Simulation summary

r²SCAN gives Ti2SiGeO8 (Imm2) (-3% biaxial strain parallel to (001), zero out-of-plane strain) a mean distance to the closest neighbouring atom of 1.802 Å, a minimum distance from Ge to its nearest neighbors of 1.835 Å and a longest Ge bond length in the first coordination shell of 1.884 Å. PBEsol gives Cu2InAlO4 (P-3m1) (+2% biaxial strain parallel to (10-10), zero out-of-plane strain) a mean distance to the closest neighbouring atom of 1.919 Å, a minimum distance from Al to its nearest neighbors of 1.990 Å and a longest Al bond length in the first coordination shell of 2.027 Å. PBEsol gives TiPtSi (Pnma) (at the lattice parameters of TiNiSi) a mean distance to the closest neighbouring atom of 2.344 Å and an average of the 12 shortest interatomic distances from the Pt site of 2.627 Å. PBE+D3(BJ) gives a sheet of Sb2SSeI2 (+1.5% biaxial strain in its plane) a mean distance to the closest neighbouring atom of 2.750 Å, a distance between the outermost atomic planes of 11.11 Å, a minimum distance from Se to its nearest neighbors of 2.636 Å and a longest Se bond length in the first coordination shell of 2.823 Å. PBE gives a free-standing 2D crystal of SnCdSe2 a mean distance to the closest neighbouring atom of 2.671 Å, a distance between the outermost atomic planes of 2.879 Å, an a-axis length of 4.285 Å, a b-axis lattice constant of 4.533 Å and an average of the 3 shortest interatomic distances from the Cd site of 2.628 Å. r²SCAN gives Ga4NPAs2 (R3m) (at the lattice parameters of Al4NPAs2) a mean distance to the closest neighbouring atom of 2.232 Å and a mean first-shell distance at the Ga site of 2.297 Å. PBEsol gives Sc2AlBiO6 (R3) (+2% biaxial strain parallel to (0001), zero out-of-plane strain) a mean distance to the closest neighbouring atom of 2.037 Å, a minimum distance from Bi to its nearest neighbors of 2.349 Å and a longest Bi bond length in the first coordination shell of 2.458 Å. PBE predicts that SiGe (Cm) (+1.6% biaxial strain in the (001) plane, other dimensions held) has a mean distance to the closest neighbouring atom of 2.430 Å, a minimum distance from Si to its nearest neighbors of 2.389 Å and a longest Si bond length in the first coordination shell of 2.486 Å. PBE predicts that NiCu3 (Pmmm) (at the lattice parameters of PtCu3) has a mean distance to the closest neighbouring atom of 2.601 Å and an average of the 12 shortest interatomic distances from the Ni site of 2.626 Å. PBE predicts that a sheet of Ga2SeTe2 has a mean distance to the closest neighbouring atom of 2.701 Å, a distance between the outermost atomic planes of 6.659 Å, an a-axis length of 3.907 Å and an average of the 6 shortest interatomic distances from the Ga site of 2.816 Å. PBE predicts that rutile GeO2 (P42/mnm) (under uniaxial strain of +1.6% in the [100] direction, other dimensions fixed) has a mean distance to the closest neighbouring atom of 1.903 Å, a minimum distance from Ge to its nearest neighbors of 1.903 Å and a longest Ge bond length in the first coordination shell of 1.971 Å. PBEsol gives zeta′-Au5Sn (R32) (at the lattice parameters of Au5Ga) a mean distance to the closest neighbouring atom of 2.850 Å and an average of the 12 shortest interatomic distances from the Sn site of 2.880 Å. Experimentally, PtGa2 (Fm-3m) has a = 5.91 Å (C1 (fluorite or antifluorite type)). PBE predicts that fluorite-type PtGa2 (Fm-3m) has a mean distance to the closest neighbouring atom of 2.602 Å, an a-axis length of 6.009 Å and an average of the 4 shortest interatomic distances from the Ga site of 2.602 Å. PBEsol predicts that a sheet of VSSe has a mean distance to the closest neighbouring atom of 2.375 Å, a distance between the outermost atomic planes of 3.063 Å, an a-axis length of 3.199 Å and an average of the 6 shortest interatomic distances from the V site of 2.401 Å. PBEsol predicts that Nb2CrMnP2 (Pmn21) (under +1.5% shear between [100] and [010]) has a mean distance to the closest neighbouring atom of 2.375 Å, a minimum distance from Mn to its nearest neighbors of 2.285 Å and a longest Mn bond length in the first coordination shell of 2.927 Å. PBEsol predicts that a sheet of WNbTe4 has a mean distance to the closest neighbouring atom of 2.728 Å, a distance between the outermost atomic planes of 3.833 Å, an a-axis length of 3.536 Å, a b-axis lattice constant of 6.128 Å and an average of the 6 shortest interatomic distances from the Nb site of 2.778 Å.